First-principles data

We ran PBEsol on HSE06 bands + spin-orbit coupling on ScAlN2 [P3m1] and found that its electron mobility at 300 K (mean over directions) is 70.07 cm²/(V s), its electron mobility at 300 K (in the basal plane) is 93.76 cm²/(V s) and its electron mobility at 300 K (along c) is 22.68 cm²/(V s).
When CuAl3 [R-3m] is calculated with DFT-PBEsol, the density of states within about 0.2 eV of the Fermi level is 0.336 states/eV per atom, the mean Fermi velocity is 11.18 10⁵ m/s, the shear modulus (Hill average) is 38.94 GPa, the Young's modulus (Hill average) is 103.1 GPa, the elastic constant C11 is 132.8 GPa and the elastic constant C12 is 62.69 GPa.
We ran DFT-PBE on B2 RuAl (+2.4% (001) biaxial strain) and found that its density of states within about 0.2 eV of the Fermi level is 0.801 states/eV per atom, its mean Fermi velocity is 5.463 10⁵ m/s, its Drude plasma energy (mean over directions) is 7.697 eV, its Drude plasma energy (in the basal plane) is 7.667 eV, its Drude plasma energy (along c) is 7.757 eV and its resistivity times mean free path, ρλ (mean over directions) is 5.673 10⁻¹⁶ Ω m².
We ran DFT (LDA) on cubic BAs (at 3 GPa) and found that its hole mass (harmonic mean over directions) is 0.240 m_e.
We ran PET-OMAD-S (machine-learned potential) on tetragonal ordered Zr$_{0.5}$Ti$_{0.5}$O$_{2}$ [#119] (remark: doubtful: the cell and its end members may not have kept one structure) and found that its energy of mixing from TiO2 and ZrO2 in the I41/amd structure is 29.00 meV/atom.
We ran DFT-PBE on hexagonal close-packed Lu (uniaxial strain ∥ [0001]: -1%) and found that its density of states within about 0.2 eV of the Fermi level is 1.657 states/eV per atom, its mean Fermi velocity is 3.136 10⁵ m/s, its energy relative to the unstrained cell is 0.745 meV/atom and its uniaxial stress, positive in tension is -0.926 GPa.
We ran DFT-r2SCAN on AlB2-type ScB$_{2}$ ([11$\bar{2}$0]–[1$\bar{1}$00] shear strain: +1.5%) and found that its density of states within about 0.2 eV of the Fermi level is 0.281 states/eV per atom, its mean Fermi velocity is 6.303 10⁵ m/s, its Drude plasma energy (mean over directions) is 5.605 eV, its resistivity times mean free path, ρλ (mean over directions) is 10.43 10⁻¹⁶ Ω m², its energy relative to the unstrained cell is 1.659 meV/atom and its shear stress is 3.521 GPa.
We ran DFT (LDA) on Ba3CdF8 [Pm-3m] (remark: doubtful) and found that its hole mass (harmonic mean over directions) is 2.818 m_e.